Computed values

Formula; Method; Remark; Result
defect-free freestanding graphene with one Ar atom on it; transition-state theory on HSE06-D3(BJ) on r2SCAN+rVV10 geometries; "not checked against measurements; bonds of the sheet break open; rough, by a factor of ten or more; no tunnelling"; "log10 of the crossing frequency in s⁻¹ through a single pore from the gas at 1 bar, 25 °C -326.3; log10 of the crossing frequency in s⁻¹ through a single pore from the gas at 1 bar, 400 °C -141.4"
single He atom on a pristine freestanding h-BN monolayer; transition-state theory on HSE06-D3(BJ) on r2SCAN+rVV10 geometries; "not checked against measurements; rough, by a factor of ten or more; no tunnelling"; "log10 of the crossing frequency in s⁻¹ through a single pore from the gas at 1 bar, 25 °C -150.5; log10 of the crossing frequency in s⁻¹ through a single pore from the gas at 1 bar, 400 °C -63.1"
individual CO molecule on an unsupported graphene monolayer containing a single-ring six-vacancy cluster with 6 O_C substitutions on its rim; transition-state theory on HSE06-D3(BJ) on r2SCAN+rVV10 geometries; "not checked against measurements; rough, by a factor of ten or more; no tunnelling"; "log10 of the crossing frequency in s⁻¹ through a single pore from the gas at 1 bar, 25 °C 3.1; log10 of the crossing frequency in s⁻¹ through a single pore from the gas at 1 bar, 400 °C 4.5"
one Xe atom on free-standing graphene with a six-atom hole (one ring) whose 6 rim atoms each carry one H; transition-state theory on r2SCAN+rVV10; "not checked against measurements; rough, by a factor of ten or more; no tunnelling"; "log10 of the crossing frequency in s⁻¹ through a single pore from the gas at 1 bar, 25 °C -65.7; log₁₀ of the preexponential factor A in s⁻¹ for crossing the membrane, per opening, from gas at 25 °C and 1 bar 5.3; log10 of the crossing frequency in s⁻¹ through a single pore from the gas at 1 bar, 400 °C -26.0; log₁₀ of the preexponential factor A in s⁻¹ for crossing the membrane, per opening, from gas at 400 °C and 1 bar 5.4"
one Ne atom on substrate-free graphene with a hexagonal six-vacancy cluster and N_C substitutions at its 6 rim sites; transition-state theory on RPBE-D3(0) on r2SCAN+rVV10 geometries; "not checked against measurements; rough, by a factor of ten or more; no tunnelling"; "log10 of the crossing frequency in s⁻¹ through a single pore from the gas at 1 bar, 25 °C 3.4; log10 of the crossing frequency in s⁻¹ through a single pore from the gas at 1 bar, 400 °C 5.4"
one H2O molecule on free-standing pristine monolayer InSe; transition-state theory on rev-vdW-DF2 on r2SCAN+rVV10 geometries; "not checked against measurements; bonds of the sheet break open; rough, by a factor of ten or more; no tunnelling"; "log10 of the crossing frequency in s⁻¹ through a single pore from the gas at 1 bar, 25 °C -23.9; log10 of the crossing frequency in s⁻¹ through a single pore from the gas at 1 bar, 400 °C -8.1"
one phosphorus atom on free-standing single-layer hexagonal BN containing a single boron vacancy; transition-state theory on rev-vdW-DF2 on r2SCAN+rVV10 geometries; "not checked against measurements; only between two bound sites, not for getting free; leaving the opening costs more; rough, by a factor of ten or more; no tunnelling"; "log10 of the jump frequency in s⁻¹ from the landing site over the through-membrane barrier at 25 °C -59.6; log10 of the jump frequency in s⁻¹ from the landing site over the through-membrane barrier at 400 °C -19.2"
one H2 molecule on free-standing monolayer h-BN with a six-atom hole (one ring) whose 6 rim atoms each carry one H; transition-state theory on rev-vdW-DF2 on r2SCAN+rVV10 geometries; "not checked against measurements; rough, by a factor of ten or more; no tunnelling"; "log10 of the crossing frequency in s⁻¹ through a single pore from the gas at 1 bar, 25 °C -4.6; log10 of the crossing frequency in s⁻¹ through a single pore from the gas at 1 bar, 400 °C 2.1"